Calculated properties

At the r2SCAN+rVV10 level, perovskite BaZrO₃ with 2 Y substituting for Ba and 1 Ba vacancy per 8 formula units (lowest-energy atomic arrangement found, Pmm2 after optimization at zero stress) (remark: not checked against measurements) shows an average Y–ligand bond length of 2.408 Å, a shortest Y bond length of 2.296 Å, an effective coordination number (ECoN) of Y of 6.7, a maximum yttrium offset with respect to its site in the ideal structure of 0.71 Å, an average Ba–ligand bond length of 2.841 Å and a shortest Ba bond length of 2.627 Å.